## rutile O$_2$Ti in P4$_2$/mnm, #136, Al-on-Ti substitution (Al$_{Ti}$), charge +1, spin 1, about Cs symmetry, nucleus: O with 2 Ti at 1.87 to 2.06 Å and 1 Al at 1.92 Å, 2.66 Å from the atom with the most spin
DD-PBE0 on HSE06 geometries results
isotropic part of the ¹⁷O hyperfine tensor: -5.90 MHz
anisotropic ¹⁷O hyperfine coupling constant b (A∥ = a + 2b): 3.16 MHz
nuclear quadrupole coupling constant of ¹⁷O: -1.96 MHz
atomic spin population (Voronoi partitioning): 0.071 electrons